First-principles data

When the (110) facet of ordered W0.5Mo0.5Al (No. 99) (6.8 Å thin film) is calculated with LDA, the work function φ is 4.82 eV. We ran PBEsol on Mo5WSi2 (P-4m2) and found that its bulk modulus is 273 GPa.